Computed values

r²SCAN predicts that Pca2₁ HfO2 with 12.5% Ti on the cation sites (0% biaxial strain relative to the polar phase's (001) plane, lowest-energy orientation for this phase, one Hf28Ti4O64 SQS cell) (remark: not checked against measurements) has a calculated band gap Eg (counting any defect levels) of 3.31 eV.

HSE predicts that a missing aluminum atom near the interface of Al0.5Ga0.5N coherently grown on GaN(0001) (Al0.5Ga0.5N side of interface 2, which is the N-polar (000-1) face of GaN, 6.0 Å in, 4 N nearest neighbours) (remark: one site in one model) has a total spin moment in charge state -1 of 2 Bohr magnetons, a shortest N···N separation across the vacancy, charge state -1 of 3.43 Å and a maximum on-site spin moment from Hirshfeld partitioning, on N, charge state -1 of 0.73 Bohr magnetons.

r²SCAN + transition-state theory gives an O vacancy in amorphous In-Ga-Zn oxide (In:Ga:Zn = 10:1:1) (mean over samples) (remark: a learned potential made the glass; not checked against measurements) a log D (base 10, D in cm²/s) at 100 °C with EF pinned at the CBM and trapping in the 0 charge state of -18.9, a log D (base 10, D in cm²/s) at 200 °C with EF pinned at the CBM and trapping in the 0 charge state of -15.3 and a log D (base 10, D in cm²/s) at 300 °C with EF pinned at the CBM and trapping in the 0 charge state of -13.0.

r²SCAN on r²SCAN+rVV10 geometries gives a freestanding rutile-type TiO2 (P42/mnm) nanosheet with (110) faces and a thickness of 6 cation layers (bare 2×1 supercell of 38 Å² with 2 Y substituting for Ti and 1 O vacancy, dopants in cation layer 2 from the surface) (remark: the same calculation in r2SCAN+rVV10 missed its lab check) a segregation energy relative to the middle of the film (negative = favorable) of -0.247 eV per Y.